## RbBeSb (space group P-6m2), cell parameters taken from KBeSb
DFT-LDA results
calculated energy band gap: 0.83 eV

## Ca2RhN2 (space group I4/mmm)
r²SCAN results
calculated energy band gap: 0.00 eV

## SrCu2Te2 (space group I4/mmm), ε_[100] = +1.2%, uniaxial
HSE12s+SOC results
calculated energy band gap: 1.03 eV

## SrLaAsS (space group R3m), +5.4% shear strain between [11-20] and [0001]
DFT-LDA results
calculated energy band gap: 0.62 eV

## Hg4SSe3 (space group Pmmm)
optB86b-vdW results
calculated energy band gap: 0.00 eV

## NaSrIrH6 (space group F-43m)
WC results
calculated energy band gap: 3.28 eV

## Li6Au2IBr3 (space group C2)
DD-r2SCANH results
calculated energy band gap: 3.50 eV

## TaTiSb (space group P4/nmm)
GGA-PBEsol results
calculated energy band gap: 0.00 eV